manganese diantimonide [No. 205], (111) surface, 7.5 Å slab
functional: PBEsol+DMFT
long-time d-shell moment in the paramagnet (maximum over sites): 3.382 μB
instantaneous d-shell moment (maximum over sites): 3.556 μB

ScFe4Ga [F-43m], W substituting for Sc, 1 in 4
functional: r²SCAN
lattice parameter along the a axis: 6.849 angstrom
mean dopant–neighbour distance over the 16 closest atoms: 2.837 angstrom
ΔV/V (per-atom volumes): -3.110 %

Re2STe3 [No. 2]
functional: r2SCAN+D3(BJ)-ATM
mh* (harmonic average over directions): 0.559 mₑ

Bi6Se2S4Te3 [Cm]
functional: HSE06+D3
calculated band gap: 1.1 eV

Na2PtTe2 [Cmc21], (100) surface, 7.8 Å film
functional: GGA-PBEsol
VBM depth below vacuum: 4.4 eV

LiBaPO4 [Cc], Si substituting for P, 1 in 6
functional: PET-OMat-S+D3(BJ) (machine-learned potential)
substitution energy E_sub: 1.2 eV

TaWS4 [No. 59], substitutional vanadium impurity at the Ta site, sublattice concentration 1/4
functional: PBEsol+DMFT
long-time d-shell moment in the paramagnet (maximum over sites): 0.374 μB
instantaneous d-shell moment (maximum over sites): 1.823 μB

Ta2NbSi2 [No. 127]
functional: LDA
DOS near EF (about ±0.4 eV): 0.571 states/eV per atom

Sc4GaN3 [No. 194], substitutional W impurity at the Sc site (WSc) (3-fold site), with 12.5% tungsten
functional: LDA
DOS near EF (about ±0.4 eV): 0.306 states/eV per atom

Mn6SiGe [P4/mmm]
functional: r²SCAN
remark: doubtful: the cells may be in different spin or electronic states, so their differences needn't come from the stated change
mass density: 7.124 g/cm^3
mean NN distance: 2.527 angstrom
mean Ge–neighbor distance (8 nearest neighbors): 2.552 angstrom
mean Si–neighbor distance (8 nearest neighbors): 2.518 angstrom

Nb2AsP [No. 7]
functional: HSE06
remark: doubtful: the k-points may have missed a band edge, or a crossing of bands
calculated width of the largest electronic gap close to EF: 0.332 eV
calculated HOMO-LUMO gap: 0.332 eV

ScHf2N3 [No. 164], substitutional vanadium impurity at the Hf site, sublattice concentration 1/8
functional: HISS
total spin moment ms of the cell: 2.278 μB
maximum local spin moment: 2.251 μB

ScIr2Ga4 [R-3m], Si substituting for Ga (10-fold site), 1 in 16
functional: r²SCAN
substitution energy E_sub: -0.3 eV

TiIn [No. 51], (110) surface, 10.2 Å slab
functional: LDA
vacuum work function: 3.9 eV

Sr3Cu2Ge3 [No. 63], (110) surface, 7.9 Å slab
functional: r²SCAN
DOS near EF (about ±0.2 eV): 0.734 states/eV per atom

Ca3Au4Sn [No. 166], substitutional In impurity at the Au site (InAu) (14-fold site), sublattice concentration 1/16
functional: r2SCAN+SOC
DOS near EF (about ±0.4 eV): 0.372 states/eV per atom